Computed values

With optB86b-vdW, we obtain for TiSiTe (space group P3̄m1) a density ρ of 5.42 g cm⁻³, a ΔE vs. competing phases of 204 meV atom⁻¹ and a Fermi-level density of states of 0.37 per eV per atom.
With r2SCAN+U, we obtain for alpha-Cu3V2O8 (space group P-1) an E_form of -1.64 eV atom⁻¹.
Calculations on V₂Ti₃O₉ (space group C2/c) with r2SCAN+U (remark: without scattering by spins) yield a κ_L along a at 300 K (BTE, r2SCAN+U) of 6.60 W/mK, a κ_lat,b (300 K, BTE, r²SCAN+U) of 6.36 W/mK, a r²SCAN+U Boltzmann transport lattice thermal conductivity κ_lat along [001] at 300 K of 6.62 W/mK, a lattice thermal conductivity along the most conductive direction at 300 K (BTE, r2SCAN+U) of 6.91 W/mK and a κ_l,avg (300 K, isotopically pure, BTE, r²SCAN+U) of 6.58 W/mK.
With r2SCAN's bands fitted to HSE06's (with spin-orbit coupling), we obtain for ordered CdSb₀.₇₅As₀.₂₅ (space group P2₁) (temperature: 600, bands: hse06, carriers: electrons, doping: 19) an E_CBM − E_VBM of the bands used (HSE06+SOC) of 0.35 eV.
Calculations on PtYSb (space group F4̄3m) (temperature: 900, bands: hse06, carriers: holes, doping: 19) with AMSET without the carriers' screening of phonons (r2SCAN's bands fitted to HSE06's, with spin-orbit coupling) yield a hole mobility at 900 K (AMSET) of 407 cm²/(V s), an AMSET hole mobility along the second-best axis at 900 K of 407 cm²/(V s), a relative contribution of polar optical phonons to hole scattering in the pure crystal at 900 K of 85 %, a Fröhlich scattering rate for holes in the pristine material at 900 K of 14.1 per ps, an AMSET carrier mobility at a p-type doping level of 10¹⁹ cm⁻³ and T = 900 K of 281 cm²/(V s) and a σ (p = 10¹⁹ cm⁻³, 900 K, AMSET) of 464 S/cm.
With Boltzmann equation in PET-OMat, on a structure that the potential relaxed and DFT didn't, we obtain for Bi2CuO4 (space group P4/ncc) (temperature: 300) a relative coherence contribution to the lattice thermal conductivity at 300 K (BTE, machine-learned potential) of 9.72 %, a relative contribution of four-phonon processes to the scattering of heat-carrying modes at 300 K, from the Boltzmann transport equation with a machine-learned potential of 6.9 %, a MFP below which phonons contribute 50% of κ_lat at 300 K (ML potential, BTE) of 47.6 nm, a κ_L along a at 300 K (MLIP, BTE) of 3.25 W/mK, a phononic thermal conductivity κ_ph parallel to the crystallographic b axis at 300 K from the BTE with a machine learning potential (MLP) of 3.25 W/mK and a c-axis lattice thermal conductivity at 300 K from the Boltzmann transport equation with a machine-learned potential of 3.64 W/mK.
Calculations on the (101) surface of Pb4Sn2Sb2O13 (space group C2221) with r2SCAN yield a surface energy per unit area of 1.09 J m-2.
With r2SCAN, we obtain for zircon-type YAsO₄ (space group I4₁/amd) (temperature: 300) a c-axis phonon thermal conductivity κ_ph at T = 300 K (Boltzmann transport equation, r²SCAN meta-GGA) of 18.03 W/mK and a phonon thermal conductivity divided by linear expansion coefficient at 300 K from r2SCAN of 3.54 MW/m.